Calculated properties

Crystal	Symmetry	Case	Theory	Remark	Result
decomposition of adsorbed CH3C(C)C to adsorbed CH3CC and adsorbed atomic carbon on the Ir(111) surface	-	-	r²SCAN+rVV10//rev-vdW-DF2	the same calculation in rev-vdW-DF2 missed its lab check	forward barrier Ea,fwd, referenced to the adsorbed reactant 1.11 eV
alpha-Al2O3	R-3c	carbon–vacancy defect pair (CO–VO), charge -1, spin 1/2, about C1 symmetry, nucleus: Al with 5 O at 1.86 to 1.97 Å, with the most spin	DD-PBE0 on HSE06 geometries	the isotropic part lacks core polarization	isotropic ²⁷Al HFCC 329 MHz; axial part b of the aluminum-27 hyperfine interaction (A∥ = A_iso + 2b) 20.2 MHz
TiN (100), bare	-	reaction WF6 → WF5* + F*, cell footprint 1.16 nm², gas pressure set to 10 Pa	transition-state theory on optB88-vdW//r²SCAN+rVV10	r2SCAN+rVV10 missed its lab check on sticking probabilities; the path was followed in a higher electronic state	log10 of the net rate per site in s⁻¹ at 150 °C, ignoring competing reactions 4.2; log10 of the net rate per site in s⁻¹ at 250 °C, ignoring competing reactions 4.1; log10 of the net rate per site in s⁻¹ at 350 °C, ignoring competing reactions 4.1; log10 of the net rate per site in s⁻¹ at 450 °C, ignoring competing reactions 4.1
reaction Al(N(CH3)2)(acac)* → Al(acac)* + N(CH3)2* on Al-terminated RuAl(100)	-	acac: acetylacetonate	harmonic transition-state theory on RPBE//rev-vdW-DF2	-	log10 of the forward rate constant in s⁻¹ at 200 °C 0.2; log10 of the forward rate constant in s⁻¹ at 300 °C 2.6; log10 of the forward rate constant in s⁻¹ at 400 °C 4.3; log10 kb (s⁻¹ per site, unit coverages) at 300 °C 8.8
the gas-phase reaction Ta(NtBu)(OEt)3 → Ta(NtBu)(OEt)2 + OEt	-	-	ωB97M-V//PBE0-D3(BJ)	not checked against measurements	bond dissociation enthalpy at 298 K 466.6 kJ mol⁻¹; Gibbs free energy of reaction at 298 K and 1 bar 402 kJ mol⁻¹; Gibbs free energy of reaction at 500 K and 1 bar 355 kJ mol⁻¹; Gibbs free energy of reaction at 700 K and 1 bar 309 kJ mol⁻¹
hydroxylated m-HfO2(-111) with terminal and bridging OH coverages of 2.3 and 2.3 nm⁻²	-	surface O atom (bonded to H and Hf, and to Si of the adsorbate; 0.3 Å above the adsorbate-free surface's top heavy atom) beside intact adsorbed SiCl4, at a coverage of 0.76/nm²	r²SCAN+rVV10	at best metastable, as a reacted form is lower	d_O-H 0.98 Å; d_O-Hf 2.32 Å; O(surface)-Si(adsorbate) bond distance 1.70 Å
a-Zr2Al2O7	-	reaction Zr-O + HF → Zr-F + H-O of one molecule with one Zr-O bond, site-averaged over 2 representative bonds	PBE0-D3(BJ) on r²SCAN+rVV10 geometries	the same calculation in r2SCAN+rVV10 missed its lab check on reaction energies; a learned potential made the glass; the search is unsure in glasses with a metal; many such bonds gave no path; at some sites the attacked bond doesn't fully break	E(product) − E(empty glass) − E(free molecule) 0.26 eV
substitutional Ga at a site 1.2 Å below the Cu(110) surface	-	-	rev-vdW-DF2	this method missed its lab check on pure metals	E_form(Ga_Cu) with respect to GaH3(g) − 3/2 H2(g) and solid Cu -1.98 eV; impurity segregation energy, E(this site) − E(same site type 3.7 Å deep) -0.15 eV
InGaZnO4 in a low-density amorphous state at 5.24 g/cm³	-	O atom (neighbours Zn at 1.98 Å (which has 4 O), Zn at 2.00 Å (5 O), In at 2.07 Å (5 O), In at 2.29 Å (4 O); 2.69 Å from the defect) at interstitial H (charge -1; as H on metal; nearest metals In at 1.8 Å, In at 2.9 Å, Zn at 3.3 Å, In at 3.4 Å and Zn at 3.5 Å)	LAK on r²SCAN geometries	such values missed their lab check; a learned potential made the glass; usually not the lowest form at this charge; the sign means little, as η is near 1	nuclear quadrupole coupling constant C_Q of ¹⁷O 2.30 MHz; EFG asymmetry parameter η 0.99
ZrO2	P42/nmc	interstitial Mg	r²SCAN	a lower state may be missing	unpaired electron number in the q = +2 state 0.0; unpaired electron number in the q = +1 state 1
substrate-free 1L 2H-MoSe2 with one Se adatom	-	-	HSE06	-	stable charge state at midgap Fermi level 0.00 e; only stable defect charge 0.00 e
epitaxial Mo film lattice-matched in plane to bare cubic TaN(100)	-	-	rev-vdW-DF2	the same calculation in r2SCAN+rVV10 missed its lab check on wetting; depends on the slab's thickness, as the crystal is unstable; includes a change of the substrate itself; a soft, vacancy-free slab, unlike the real crystal; the slab's layers can slide, which moves energies by 0.2 eV	energy change per atom on transferring metal from its unstrained bulk to monolayer 2 -0.46 eV
vacant O site near the interface of the Hf0.5Zr0.5O2/SiO2 stack on the (001) face of Si	-	2.6 Å into the amorphous SiO2 from interface 3, the second interface of SiO2 with Hf0.5Zr0.5O2, at a site bonded to 1 Hf + 1 Si	HSE06	one site in one model	M_tot (spin) for charge state +1 1 μ_B; closest Si···Hf approach across the vacancy at charge state +1 3.88 Å; largest Hirshfeld atomic magnetic moment, on Si, in charge state +1 0.55 μ_B
Ti3B4	Immm	single-crystalline, (110) top surface, I ∥ [1-10], specularity parameter p = 0 at all surfaces	r²SCAN + a Boltzmann size-effect model	not checked against measurements; its bulk resistivity comes from a calculation that missed its lab check	resistivity of a 5 nm wide square wire at 295 K 40.4 μΩ cm; resistivity of a 10 nm wide square wire at 295 K 26.4 μΩ cm; resistivity of a 20 nm wide square wire at 295 K 19.3 μΩ cm
the reaction MoO(OH)* + H* → MoO* + H2O* on Si-terminated Mo5Si3(110)	-	-	harmonic transition-state theory on rev-vdW-DF2	this method missed its lab check on barriers; the saddle is only one stage's, and another may be higher; a lower path, on which other bonds change too, may exist; DFT didn't follow the whole path	log₁₀(k1/s⁻¹), forward step, per site with θ = 1 for each adsorbed reactant, T = 200 °C -7.1; log₁₀(k1/s⁻¹), forward step, per site with θ = 1 for each adsorbed reactant, T = 300 °C -3.7; log₁₀(k1/s⁻¹), forward step, per site with θ = 1 for each adsorbed reactant, T = 400 °C -1.3; log10 kb (s⁻¹ per site, unit coverages) at 300 °C 7.7
dissociation of adsorbed C2H5 into adsorbed CH3 and CH2 on the Si-terminated (112) surface of tetragonal MoSi2	-	-	harmonic transition-state theory on rev-vdW-DF2	this method missed its lab check on barriers	log10 of the forward rate constant in s⁻¹ at 200 °C -13.2; log10 of the forward rate constant in s⁻¹ at 300 °C -8.6; log10 of the forward rate constant in s⁻¹ at 400 °C -5.4; log10 kb (s⁻¹ per site, unit coverages) at 300 °C -9.1